First-principles data

| crystal | system | functional | remark | result |
|---|---|---|---|---|
| SiHBr* dissociation to SiH* and Br* on Mo/Si-terminated t-MoSi2(110) | - | optB88-vdW//rev-vdW-DF2 | the same calculation in rev-vdW-DF2 missed its lab check | energy barrier for the surface reaction from the adsorbed initial state 0.14 eV |
| reaction Ru(EtCp)* → Ru* + (EtCp)* on Ru(10-11) | - | RPBE//rev-vdW-DF2 | an earlier saddle may be higher; only an estimate, as no saddle converged | energy barrier for the surface reaction from the adsorbed initial state 1.39 eV |
| reaction Ir(acac)(CO)2* → Ir(CH3C(O)CC(CH3)O)(CO)2* + H* on Ir(111) precovered with 2.5 acac per nm² | 1.61 nm² cell, acac: acetylacetonate | rev-vdW-DF2 | this method missed its lab check on clean surfaces' barriers | energy barrier for the surface reaction from the adsorbed initial state 0.83 eV; saddle-point energy with respect to the gaseous reactant -0.65 eV; coverage-induced shift of the transition-state energy from its clean-surface value, both relative to the gas phase 1.32 eV |
| elementary step CH2CH* + * → CH2C* + H* on Mo5Si3(110) with Si termination | - | r2SCAN+rVV10//rev-vdW-DF2 | the same calculation in rev-vdW-DF2 missed its lab check; the barrier may be too low, as DFT didn't follow the whole path | energy barrier for the surface reaction from the adsorbed initial state 0.77 eV |
| *COH → *CO + *H over Co(0001) | - | rev-vdW-DF2 | this method missed its lab check | energy barrier for the surface reaction from the adsorbed initial state 0.99 eV |
| the reaction C2* → 2 C* on Mo(111) | - | optB88-vdW//rev-vdW-DF2 | the same calculation in rev-vdW-DF2 missed its lab check | energy barrier for the surface reaction from the adsorbed initial state 1.94 eV |
| elementary step MoO2(NH3)* → MoO2(NH2)* + H* on β-Mo2N(001) (Mo/N termination) | - | rev-vdW-DF2 | this method missed its lab check | energy barrier for the surface reaction from the adsorbed initial state 1.30 eV |
| SiICH2CHCH2* → SiCH2CHCH2* + I* step on the Si-terminated IrSi(011) slab (axes b < a < c) | - | optB88-vdW//rev-vdW-DF2 | the same calculation in rev-vdW-DF2 missed its lab check | energy barrier for the surface reaction from the adsorbed initial state 0.52 eV |
| CO2* → CO* + O* step on the Si-terminated PtSi(011) slab (axes b < a < c) | - | RPBE//rev-vdW-DF2 | - | energy barrier for the surface reaction from the adsorbed initial state 0.31 eV; saddle-point energy with respect to the gaseous reactant 0.31 eV |
| reaction Ti(cyclo[CCHCHCHCH])(CH3)2(Cp)* → Ti(CH3)2(Cp)* + cyclo[CCHCHCHCH]* on N/Ti-terminated TiN(100) | - | RPBE//rev-vdW-DF2 | only an estimate, as no saddle converged | energy barrier for the surface reaction from the adsorbed initial state 0.28 eV |
| Al(Me-amd)Cl2* → Al(Me-amd)Cl* + Cl* on the Al/Co-terminated CoAl(110) surface | Me-amd: N,N'-dimethylacetamidinate | RPBE//rev-vdW-DF2 | close to its periodic image, so may depend on the cell's size | energy barrier for the surface reaction from the adsorbed initial state 0.24 eV; saddle-point energy with respect to the gaseous reactant 0.27 eV |
| CH2C* dissociation into CH2* and C* on Cu(111) | - | optB88-vdW//rev-vdW-DF2 | the same calculation in rev-vdW-DF2 missed its lab check | energy barrier for the surface reaction from the adsorbed initial state 2.66 eV |
| dissociation of adsorbed SiH4 into adsorbed SiH3 and an adsorbed H atom on Ni-terminated δ-Ni2Si(100) (axes b < a < c) | - | rev-vdW-DF2 | this method missed its lab check | energy barrier for the surface reaction from the adsorbed initial state 0.10 eV; saddle-point energy with respect to the gaseous reactant -1.60 eV |
| decomposition of the NiI adsorbate to Ni and I adatoms on silicon-terminated NiSi2(111) | - | optB88-vdW//rev-vdW-DF2 | the same calculation in rev-vdW-DF2 missed its lab check | energy barrier for the surface reaction from the adsorbed initial state 0.44 eV |
| the reaction Al(CH3CH(CH2)CH3)(Me-amd)* → Al(Me-amd)* + CH3CH(CH2)CH3* on Al-terminated θ-CuAl2(001) | Me-amd: N,N'-dimethylacetamidinate | r2SCAN+rVV10//rev-vdW-DF2 | the same calculation in rev-vdW-DF2 missed its lab check | energy barrier for the surface reaction from the adsorbed initial state 0.83 eV |
| elementary step SiH2I2* + * → SiH2I* + I* on C54-TiSi2(111) with Si termination | - | optB88-vdW//rev-vdW-DF2 | the same calculation in rev-vdW-DF2 missed its lab check; a pose with a barely broken bond is lower; it probably has a faster way to split | energy barrier for the surface reaction from the adsorbed initial state 0.41 eV |